Simulation summary

According to PBE0-D3(BJ)/SMD//B3LYP-D4, Si-O scission of Si(CH<sub>2</sub>CH<sub>2</sub>CF<sub>3</sub>)(OH)<sub>2</sub>-OSiH<sub>3</sub> by H2O in pure water, modelling a low-k film or a silane-derived monolayer (associative reaction in pure water with 3 more waters included explicitly, alternative to the lowest route found) (remark: this method missed its lab check) has a Gibbs free energy barrier at 25 °C (largest rise from the reactants or any preceding minimum) of 99.4 kJ/mol.

At the LC-ωPBE-D3(BJ)/SMD//B3LYP-D4 level, Ge-O bond breaking by aqueous HF/H<sub>3</sub>O⁺ etchant in the GeF<sub>3</sub>-OSi(OH)<sub>3</sub> cluster model of Ge silicate (3 additional explicit waters, 1 M preassociated etchant, second alternative path, associative mechanism) (remark: this method missed its lab check; rough, as a constrained structure stands in for a saddle) shows a Gibbs free energy barrier at 25 °C (largest rise from the reactants or any preceding minimum) of 37.7 kJ/mol.

According to ωB97M-V/SMD//B3LYP-D4, the aqueous cleavage of the Si-O bond of Si(OH)3-OAs(OH)2 (a cluster model of arsenic-doped oxide) by HF2⁻ with NH4⁺ (3 additional explicit water molecules, 1 M preassociated etchant, associative pathway) (remark: this method missed its lab check) has a Gibbs free energy barrier at 25 °C (largest rise from the reactants or any preceding minimum) of 45.4 kJ/mol and a common logarithm of the transition-state theory (TST) rate per bond per second with 1 molar pre-associated etchant at 25 °C of 4.8.

According to PBE0-D3(BJ)/SMD//B3LYP-D4, the aqueous cleavage of the Si-C bond of Si(OH)F2-CH3 (a cluster model of a low-k organosilicate) by water (helped by NH3) (3 further explicit waters, etchant at 1 mol/L, associative path) (remark: this method missed its lab check) has a Gibbs free energy barrier at 25 °C (largest rise from the reactants or any preceding minimum) of 143.6 kJ/mol and a lg(k/s⁻¹) per bond from Eyring theory at 25 °C and c(etchant) = 1 mol/L of -12.4.

At the ωB97M-V/C-PCM//B3LYP-D4 level, the aqueous cleavage of the Si-C bond of Si(OH)2F-CH2SiH3 (a cluster model of SiC or SiCO) by F⁻ with NH4⁺ (3 additional explicit water molecules, 1 M preassociated etchant, associative pathway) (remark: this method missed its lab check) shows a Gibbs free energy barrier at 25 °C (largest rise from the reactants or any preceding minimum) of 144.1 kJ/mol and a common logarithm of the transition-state theory (TST) rate per bond per second with 1 molar pre-associated etchant at 25 °C of -12.5.

According to r2SCAN-D4/SMD//B3LYP-D4, the Ge(GeH<sub>3</sub>)(OH)F-GeH<sub>3</sub> + F⁻ reaction in water (Ge-Ge cleavage, Ge cluster model) (3 extra explicit H2O, [etchant] = 1 M, associative alternative to the lowest pathway found) (remark: this method missed its lab check; rough, as a constrained structure stands in for a saddle; ωB97M-V's barriers for Ge and SiGe are far above those from measured etch rates) has a Gibbs free energy barrier at 25 °C (largest rise from the reactants or any preceding minimum) of 109.1 kJ/mol.

According to PBE0-D3(BJ)/SMD//B3LYP-D4, the hydrolysis of the Si–O bond of Si(CH<sub>3</sub>)(OH)<sub>2</sub>-OSiH<sub>3</sub> (a low-k organosilicate cluster model) in aqueous solution (1 further explicit water, in pure water, an alternative to the lowest path found, associative path) (remark: this method missed its lab check) has a Gibbs free energy barrier at 25 °C (largest rise from the reactants or any preceding minimum) of 125.0 kJ/mol.

According to ωB97M-V/SMD//B3LYP-D4, aqueous-phase scission of the silicon–germanium bond in SiH<sub>2</sub>(OH)-Ge(SiH<sub>3</sub>)<sub>3</sub> (a molecular model for SiGe) by the HF<sub>2</sub>⁻ ion (microsolvated by 3 extra waters, 1 mol/L etchant, associative route) (remark: this method missed its lab check; rough, as its top isn't a saddle; ωB97M-V's barriers for Ge and SiGe are far above those from measured etch rates) has a Gibbs free energy barrier at 25 °C (largest rise from the reactants or any preceding minimum) of 35.4 kJ/mol, a lg(k/s⁻¹) per bond from Eyring theory at 25 °C and c(etchant) = 1 mol/L of 6.6 and a log10 of the dilute-limit bimolecular TST rate constant per bond in M⁻¹ s⁻¹ at 25 °C of 6.6.

At the LC-ωPBE-D3(BJ)/SMD//B3LYP-D4 level, H<sub>3</sub>O⁺-mediated Zr–O bond hydrolysis in Zr(OH)<sub>3</sub>–OZr(OH)<sub>3</sub> (ZrO<sub>2</sub> cluster model) in aqueous solution (hydrolysis reaction, 4 additional explicit waters, etchant concentration 1 mol/L) (remark: this method missed its lab check; the metal has fewer neighbors than in many solids, so may react far more easily than its film; the metal may hold too few waters; ωB97M-V's barriers on metals are below measured ones; forms with a further bridge, which can be much lower, were left out) shows a Gibbs free energy barrier at 25 °C (largest rise from the reactants or any preceding minimum) of 53.3 kJ/mol and a lg(k/s⁻¹) per bond from Eyring theory at 25 °C and c(etchant) = 1 mol/L of 3.4.

At the LC-ωPBE-D3(BJ)/SMD//B3LYP-D4 level, the cleavage of the Si–N bond of the silicon nitride cluster model Si(OH)<sub>3</sub>-NH<sub>2</sub> by HF in aqueous solution (microsolvated by 4 extra waters, 1 mol/L etchant, associative route) (remark: this method missed its lab check; ωB97M-V's Si-N barriers are far below those from measured etch rates) shows a Gibbs free energy barrier at 25 °C (largest rise from the reactants or any preceding minimum) of 22.8 kJ/mol and a lg(k/s⁻¹) per bond from Eyring theory at 25 °C and c(etchant) = 1 mol/L of 8.8.

At the ωB97M-V/SMD//B3LYP-D4 level, Si-Si bond cleavage in Si(OH)<sub>3</sub>-SiH<sub>2</sub>SiH<sub>3</sub> (a cluster model of silicon) by HF<sub>2</sub>⁻ in aqueous solution (microsolvated by 3 extra waters, 1 mol/L etchant, associative route) (remark: this method missed its lab check) shows a Gibbs free energy barrier at 25 °C (largest rise from the reactants or any preceding minimum) of 51.3 kJ/mol, a lg(k/s⁻¹) per bond from Eyring theory at 25 °C and c(etchant) = 1 mol/L of 3.8 and a log10 of the dilute-limit bimolecular TST rate constant per bond in M⁻¹ s⁻¹ at 25 °C of 3.8.

At the LC-ωPBE-D3(BJ)/SMD//B3LYP-D4 level, Ti–N bond scission by HF(aq) in the TiF<sub>3</sub>-NH<sub>2</sub> cluster model of an oxidized Ti nitride surface (3 additional explicit waters, etchant concentration 1 mol/L, via initial coordination of the entering group to the metal) (remark: this method missed its lab check; the metal has fewer neighbors than in many solids, so may react far more easily than its film; the metal may hold too few waters; ωB97M-V's barriers on metals are below measured ones) shows a Gibbs free energy barrier at 25 °C (largest rise from the reactants or any preceding minimum) of 63.4 kJ/mol and a lg(k/s⁻¹) per bond from Eyring theory at 25 °C and c(etchant) = 1 mol/L of 1.7.

According to LC-ωPBE-D3(BJ)/SMD//B3LYP-D4, aqueous-phase scission of the silicon–germanium bond in Si(GeH<sub>3</sub>)(OH)<sub>2</sub>-GeH<sub>3</sub> (a molecular model for SiGe) by the HF<sub>2</sub>⁻ ion (microsolvated by 4 extra waters, 1 mol/L etchant, associative route) (remark: this method missed its lab check; ωB97M-V's barriers for Ge and SiGe are far above those from measured etch rates) has a Gibbs free energy barrier at 25 °C (largest rise from the reactants or any preceding minimum) of 53.8 kJ/mol and a lg(k/s⁻¹) per bond from Eyring theory at 25 °C and c(etchant) = 1 mol/L of 3.4.

At the ωB97M-V/C-PCM//B3LYP-D4 level, the reaction in which H<sub>2</sub>O<sub>2</sub> in water oxidizes the aluminum–phosphorus bond of the AlP model cluster Al(OH)<sub>2</sub>(H<sub>2</sub>O)-PH<sub>2</sub> (3 extra explicit H2O, [etchant] = 1 M, multistep oxidation pathway) (remark: this method missed its lab check; B3LYP-D4 and ωB97M-V disagree, so the saddle may be misplaced; probably too high, as this functional overestimates saddles with a long O-O bond; the metal has fewer neighbors than in many solids, so may react far more easily than its film; the metal may hold too few waters; ωB97M-V's barriers on metals are below measured ones) shows a Gibbs free energy barrier at 25 °C (largest rise from the reactants or any preceding minimum) of 74.4 kJ/mol and a lg(k/s⁻¹) per bond from Eyring theory at 25 °C and c(etchant) = 1 mol/L of -0.2.

At the ωB97M-V/C-PCM//B3LYP-D4 level, aqueous-phase scission of the silicon–nitrogen bond in Si(CH<sub>3</sub>)<sub>3</sub>-NHSiH<sub>3</sub> (a molecular model for SiCN) by the H<sub>2</sub>F<sub>3</sub>⁻ ion (direct reaction in 1 M etchant without forming an adduct, 3 extra explicit solvent waters) (remark: this method missed its lab check; ωB97M-V's Si-N barriers are far below those from measured etch rates) shows a Gibbs free energy barrier at 25 °C (largest rise from the reactants or any preceding minimum) of 75.1 kJ/mol and a lg(k/s⁻¹) per bond from Eyring theory at 25 °C and c(etchant) = 1 mol/L of -0.4.

According to PBE0-D3(BJ)/SMD//B3LYP-D4, NH<sub>2</sub>O⁻ attack on Si(OH)<sub>3</sub>-H in water leading to Si–H cleavage (3 extra explicit H2O, [etchant] = 1 M, associative alternative to the lowest pathway found) (remark: this method missed its lab check) has a Gibbs free energy barrier at 25 °C (largest rise from the reactants or any preceding minimum) of 74.0 kJ/mol.

At the PBE0-D3(BJ)/SMD//B3LYP-D4 level, Si–O bond scission in Si(CH<sub>3</sub>)<sub>2</sub>(OH)-OH, a molecular model of low-k organosilicate glass, via acidic hydrolysis with H<sub>3</sub>O⁺ in water (microsolvated by 3 extra waters, 1 mol/L etchant, associative route) (remark: this method missed its lab check; probably too high, as the hydronium must stay beside the bond) shows a Gibbs free energy barrier at 25 °C (largest rise from the reactants or any preceding minimum) of 78.4 kJ/mol and a lg(k/s⁻¹) per bond from Eyring theory at 25 °C and c(etchant) = 1 mol/L of -0.9.

At the ωB97M-V/C-PCM//B3LYP-D4 level, the Si(OSiH<sub>3</sub>)(SiH<sub>3</sub>)<sub>2</sub>-H + H<sub>2</sub>O<sub>2</sub> + HCl reaction in water oxidizing the Si-H bond (cluster model of silicon's native oxide) (extra explicit H2O: 3, etchant: 1 M and preassociated, oxidation: multistep) (remark: this method missed its lab check) shows a Gibbs free energy barrier at 25 °C (largest rise from the reactants or any preceding minimum) of 121.4 kJ/mol and a common logarithm of the transition-state theory (TST) rate per bond per second with 1 molar pre-associated etchant at 25 °C of -8.5.

At the r2SCAN-D4/SMD//B3LYP-D4 level, the aqueous cleavage of the Si-O bond of SiF-O at a corner of the cube Si8O12, whose other corners bear H (a cluster model of SiO2) by HF2⁻ (3 extra explicit H2O, [etchant] = 1 M, associative alternative to the lowest pathway found) (remark: this method missed its lab check) shows a Gibbs free energy barrier at 25 °C (largest rise from the reactants or any preceding minimum) of 48.5 kJ/mol.

According to LC-ωPBE-D3(BJ)/SMD//B3LYP-D4, aqueous Si–N cleavage of the Si(NH<sub>2</sub>)<sub>2</sub>F-N(SiH<sub>3</sub>)<sub>2</sub> cluster model of SiN_x with water as the reactant and NH<sub>3</sub> as the promoter (microsolvated by 3 extra waters, 1 mol/L etchant, associative route) (remark: this method missed its lab check; probably overstates the barrier, as another protonated group would leave first; ωB97M-V's Si-N barriers are far below those from measured etch rates) has a Gibbs free energy barrier at 25 °C (largest rise from the reactants or any preceding minimum) of 71.6 kJ/mol and a lg(k/s⁻¹) per bond from Eyring theory at 25 °C and c(etchant) = 1 mol/L of 0.3.

According to LC-ωPBE-D3(BJ)/SMD//B3LYP-D4, wet-chemical scission of the gallium silicate model compound SiF<sub>3</sub>–OGa(OH)<sub>2</sub>(H<sub>2</sub>O) at its Si–O linkage by F⁻ in aqueous medium (microsolvated by 3 extra waters, 1 mol/L etchant, associative route) (remark: this method missed its lab check; the metal has fewer neighbors than in many solids, so may react far more easily than its film; the metal may hold too few waters; forms with a further bridge, which can be much lower, were left out) has a Gibbs free energy barrier at 25 °C (largest rise from the reactants or any preceding minimum) of 32.4 kJ/mol and a lg(k/s⁻¹) per bond from Eyring theory at 25 °C and c(etchant) = 1 mol/L of 7.1.

At the LC-ωPBE-D3(BJ)/SMD//B3LYP-D4 level, the reaction in which Cl<sub>2</sub> in water oxidizes the indium–arsenic bond of the InAs model cluster In(OH)<sub>2</sub>(H<sub>2</sub>O)-AsH<sub>2</sub> (3 extra explicit H2O, [etchant] = 1 M, multistep oxidation pathway) (remark: this method missed its lab check; another path, with a much lower barrier, may be taken instead; rough, as its top isn't a saddle; the metal has fewer neighbors than in many solids, so may react far more easily than its film; the metal may hold too few waters; ωB97M-V's barriers on metals are below measured ones) shows a Gibbs free energy barrier at 25 °C (largest rise from the reactants or any preceding minimum) of 7.6 kJ/mol and a lg(k/s⁻¹) per bond from Eyring theory at 25 °C and c(etchant) = 1 mol/L of 11.5.

According to LC-ωPBE-D3(BJ)/SMD//B3LYP-D4, the aqueous cleavage of the Si-O bond of Si(OSiH3)2(CH3)-OSiH3 (a cluster model of a low-k organosilicate) by water (helped by acetic acid) (3 extra explicit H2O, [etchant] = 1 M, associative alternative to the lowest pathway found) (remark: this method missed its lab check) has a Gibbs free energy barrier at 25 °C (largest rise from the reactants or any preceding minimum) of 102.3 kJ/mol.

According to DLPNO-CCSD(T)/CBS//B3LYP-D4 plus ωB97M-V/SMD solvation, the aqueous oxidation of the Si-Si bond of SiH2(SiH3)-SiH3 (a cluster model of silicon) by H2O2 with NH3 (3 further explicit waters, etchant at 1 mol/L, its parts already together, an alternative to the lowest path found, multistep oxidation) (remark: this method missed its lab check; rough, as a constrained structure stands in for a saddle) has a Gibbs free energy barrier at 25 °C (largest rise from the reactants or any preceding minimum) of 82.8 kJ/mol.